DFT results

monoclinic SnPtS2Se2 (P2/m), neutral Se monovacancy (V_Se), supercell of 24 atoms / r2SCAN+D3(BJ) / avg. 1NN radial relaxation around the defect (+ outward, − inward): 0.071 Å / displacement d_max of the most displaced host atom: 0.238 Å
cubic LiAg2Ga (Fm-3m), neutral Ag antisite on the Li site (Ag_Li), supercell of 32 atoms / DFT-PBEsol / avg. 1NN radial relaxation around the defect (+ outward, − inward): 0.053 Å / displacement d_max of the most displaced host atom: 0.053 Å
AlBN2 (Cm), neutral B vacancy (site 2 of 3), 36-atom cell / PBE+D3(BJ) / avg. 1NN radial relaxation around the defect (+ outward, − inward): 0.231 Å / displacement d_max of the most displaced host atom: 0.318 Å
SnCSi6 (R3m), neutral Si vacancy (next to 3 Si and 1 Sn), 32-atom cell / DFT-PBE / avg. 1NN radial relaxation around the defect (+ outward, − inward): -0.296 Å / displacement d_max of the most displaced host atom: 0.867 Å
tetragonal ZnTe (I-4m2), neutral Te monovacancy (V_Te), biaxially strained by -1.2% in the (001) plane, cell of 32 atoms / DFT-PBE / avg. 1NN radial relaxation around the defect (+ outward, − inward): -0.093 Å / displacement d_max of the most displaced host atom: 1.072 Å
B20 RhGe, neutral Ge monovacancy (V_Ge), supercell of 32 atoms / DFT-r2SCAN / avg. 1NN radial relaxation around the defect (+ outward, − inward): -0.063 Å / displacement d_max of the most displaced host atom: 0.249 Å
Ba2SrTi3O9 (Amm2), neutral Ba vacancy (site 1 of 2), 30-atom cell / DFT-PBEsol / avg. 1NN radial relaxation around the defect (+ outward, − inward): 0.046 Å / displacement d_max of the most displaced host atom: 0.067 Å
monoclinic HfSn2GeO8 (Pm), neutral Sn monovacancy (V_Sn) (site 2 of 2), supercell of 24 atoms / DFT-PBE / avg. 1NN radial relaxation around the defect (+ outward, − inward): 0.146 Å / displacement d_max of the most displaced host atom: 0.380 Å
monoclinic Ba5SrO6 (C2/m), neutral O monovacancy (V_O) (next to 4 Ba and 2 Sr), supercell of 24 atoms / DFT-PBEsol / avg. 1NN radial relaxation around the defect (+ outward, − inward): 0.102 Å / displacement d_max of the most displaced host atom: 0.140 Å
Mg2Zn3O5 (R3m), neutral O vacancy (site 2 of 5), 30-atom cell / DFT-PBE / avg. 1NN radial relaxation around the defect (+ outward, − inward): -0.063 Å / displacement d_max of the most displaced host atom: 0.285 Å
rhombohedral La4Ti3O12 (R-3), neutral Ti antisite on the La site (Ti_La) (9-fold site), supercell of 38 atoms / DFT-PBE / avg. 1NN radial relaxation around the defect (+ outward, − inward): -0.123 Å / displacement d_max of the most displaced host atom: 0.372 Å
monoclinic ordered ZnS0.2Se0.8 (Cm), neutral Zn monovacancy (V_Zn) (site 5 of 5), supercell of 30 atoms / DFT-PBE / avg. 1NN radial relaxation around the defect (+ outward, − inward): -0.124 Å / displacement d_max of the most displaced host atom: 0.132 Å
orthorhombic Ta2WMoC4 (Amm2), neutral C monovacancy (V_C) (next to 2 Mo, 3 Ta and 1 W), supercell of 24 atoms / DFT-r2SCAN / avg. 1NN radial relaxation around the defect (+ outward, − inward): 0.042 Å / displacement d_max of the most displaced host atom: 0.049 Å
Zn2Sn3O8 (P63mc), neutral Sn vacancy, 26-atom cell / DFT-r2SCAN / avg. 1NN radial relaxation around the defect (+ outward, − inward): 0.111 Å / displacement d_max of the most displaced host atom: 0.580 Å
SrS2 (I4/mcm), neutral S vacancy, 24-atom cell / DFT-r2SCAN / avg. 1NN radial relaxation around the defect (+ outward, − inward): -0.319 Å / displacement d_max of the most displaced host atom: 0.319 Å
tetragonal TaRuCo2 (P4/mmm), neutral Ru antisite on the Ta site (Ru_Ta), supercell of 32 atoms / DFT-r2SCAN / avg. 1NN radial relaxation around the defect (+ outward, − inward): -0.057 Å / displacement d_max of the most displaced host atom: 0.061 Å
hexagonal Ti2GaAs3 (P-6m2), neutral Ga monovacancy (V_Ga), supercell of 24 atoms / DFT-PBE / avg. 1NN radial relaxation around the defect (+ outward, − inward): 0.001 Å / displacement d_max of the most displaced host atom: 0.070 Å
hexagonal TiTaSi2 (P-6m2), neutral Ti monovacancy (V_Ti), supercell of 36 atoms / DFT-r2SCAN / avg. 1NN radial relaxation around the defect (+ outward, − inward): -0.072 Å / displacement d_max of the most displaced host atom: 0.126 Å
Hf5ZrN6 (P31m), neutral N vacancy, 36-atom cell / DFT-PBE / avg. 1NN radial relaxation around the defect (+ outward, − inward): 0.027 Å / displacement d_max of the most displaced host atom: 0.071 Å
cubic K4SnTe4 (P-43m), neutral Sn monovacancy (V_Sn), supercell of 36 atoms / DFT-PBEsol / avg. 1NN radial relaxation around the defect (+ outward, − inward): 0.522 Å / displacement d_max of the most displaced host atom: 0.652 Å
trigonal WHfS2Se2 (P3m1), neutral Se monovacancy (V_Se) (next to 3 Hf), supercell of 24 atoms / rev-vdW-DF2 / avg. 1NN radial relaxation around the defect (+ outward, − inward): 0.214 Å / displacement d_max of the most displaced host atom: 0.493 Å
Ga2SeS (P-6m2), neutral Se-on-Ga antisite (next to 1 Ga and 3 S), 32-atom cell / PBE+D3(BJ) / avg. 1NN radial relaxation around the defect (+ outward, − inward): 0.214 Å / displacement d_max of the most displaced host atom: 0.860 Å
ScTaB4 (Pmmm), neutral Sc vacancy, under -1.5% of biaxial strain in the (001) plane ({10-10} on the underlying hexagonal axes), 24-atom cell / DFT-PBE / avg. 1NN radial relaxation around the defect (+ outward, − inward): -0.018 Å / displacement d_max of the most displaced host atom: 0.034 Å
novgorodovaite (CaCH2O3Cl), neutral Cl antisite on the Ca site (Cl_Ca), supercell of 32 atoms / DFT-PBEsol / avg. 1NN radial relaxation around the defect (+ outward, − inward): 0.094 Å / displacement d_max of the most displaced host atom: 0.490 Å